Calculated properties

Within r2SCAN, Ca3Cu4In2 (C2/m) is found to have an average distance from the Cu site to the atoms in its nearest-neighbour shell of 2.849 Å. monoclinic CuO (C2/c) was studied in r2SCAN, where its average distance from the Cu site to the atoms in its nearest-neighbour shell equals 1.936 Å.